At the DFT (PBEsol) level, a Ga substitutional on Al in 2H-AlN (sublattice concentration 1/18) shows a lattice constant a of 3.117 Å, a lattice constant c of 4.997 Å, a mean distance from the doped site to its 4 nearest neighbours of 1.943 Å and a change in volume per atom of 0.490 %.
According to MACE-MPA-0+D3(BJ) (machine-learned potential), a neutral missing Tl atom in a sheet of Tl$_2$O (36-atom host supercell, O-rich regime) has a formation energy of -0.10 eV.
At the GLLB-SC level, SnMgO$_2$ [Aem2] shows an electron effective mass of 0.44 electron masses.
According to MACE-MPA-0 (machine-learned potential), face-centered cubic Co (001) (film thickness 14.1 Å) has a surface energy of 2.61 J/m². In the lab, Co (Fm-3m) shows a mean surface energy of 1.95 J/m² (solid at melting point).
According to PET-OMat-S (machine-learned potential), neutral Hf on the Ti site in ordered Hf$_{0.5}$Ti$_{0.5}$O$_2$ [I-4m2] (supercell size: 30 atoms, reference: pure elements) has a formation energy of -1.56 eV.
At the DFT (PBE) level, the (100) surface of WTiO4 [Cmmm] (13.4 Å film) shows a density of states within about 0.2 eV of the Fermi level of 0.543 states/eV per atom.
According to DFT (PBE), InGaAlAs3 [P3m1] (remark: doubtful: the gap is so narrow that the bands may be crossed or inverted) has a calculated band gap of 0.06 eV.
At the r2SCAN meta-GGA level, VN [Fm-3m] shows a density of states within about 0.4 eV of the Fermi level of 0.805 states/eV per atom.